{"compound": "BaAuInGe₂", "space_group": "#107", "system": "lattice fixed to that of BaAuAlGe₂", "method": "DFT-r2SCAN", "ρ_ph(300 K) in the ab plane [uOhm cm]": 12.03, "c-axis electron-phonon resistivity at 300 K [uOhm cm]": 24.00, "λ_ep": 0.384, "electron mean free path (EMFP) at 300 K [nm]": 11.69}